Simulation summary

crystal	system	method	remark	isotropic ³¹P hyperfine coupling a [MHz]	axial ³¹P hyperfine coupling b (A∥ = a + 2b) [MHz]
GaP	vacancy–vacancy defect pair (V_{Ga}–V_{P}), charge +2, spin 1, about Cs symmetry, nucleus: P with 4 Ga at 2.36 to 2.37 Å, 3.87 Å from the atom with the most spin	PBEsol on HSE06 geometries	the isotropic part lacks core polarization; in a test radical the isotropic part was over 25% off the all-electron value	15.8	7.96